First-principles data

Compound & System & Functional & Remark & Result \\
\hline
oxygen vacancy with 2 incorporated hydrogen atoms near the interface of amorphous Al$_2$O$_3$ on amorphous InGa$_3$Zn$_2$O$_8$ & within non-crystalline Al$_2$O$_3$, 0.4 Å from interface no. 2 & HSE06 & one site in one model; a nearby site is lower; a lower state of another sort isn't counted; includes a wider rearrangement of the stack; not checked against measurements & binding energy (positive if bound) relative to 2 free H atoms (charge 0 before and after) 4.97 eV \\
an O vacancy with added 2 H near the interface of amorphous SiO2 on amorphous InGaZnO4 (model 2) & 2.3 Å into the amorphous InGaZnO4 from interface 1 & r²SCAN & one site in one model; the defect moves or rebonds away from this site; an unsure charge correction; a lower structure may be missing; not checked against measurements & binding energy (positive if bound) relative to 2 free H atoms (charge +2 before and after) 4.35 eV \\
oxygen vacancy with 2 incorporated hydrogen atoms near the interface of amorphous Al$_2$O$_3$ on amorphous InGaZn$_4$O$_7$ & within non-crystalline Al$_2$O$_3$, 0.4 Å from interface no. 2 & HISS & one site in one model; includes a wider rearrangement of the stack; not checked against measurements & binding energy (positive if bound) relative to 2 free H atoms (charge 0 before and after) 4.80 eV \\